Al3Sc(111) (Al/Sc-terminated) with an acac adlayer, 2.03 nm² cell, acac: acetylacetonate by rev-vdW-DF2 (remark: not checked against measurements; the surface itself rearranges) => integral formation energy per adsorbate at 3.4 nm⁻² coverage, vs. CH4(g), H2O(g) and H2(g) 3.36 eV